First-principles data

r²SCAN-D4//ωB97X-D3(BJ) predicts that gaseous BCl2(NMe2) (name: dichloro(dimethylamino)borane) (remark: not checked against measurements; the ion is at best metastable; a dipole-bound anion wouldn't show in this basis) has an adiabatic electron affinity Eea of -0.43 eV.
PBEsol predicts that cluster of 5 Pt atoms on Cu(100) (adsorbed without reacting with the surface) (remark: the same calculation in r2SCAN+rVV10 missed its lab check; a larger cell may hold a lower, longer shape) has an energy of the heaped or upright form less the flat-lying form of 1.43 eV.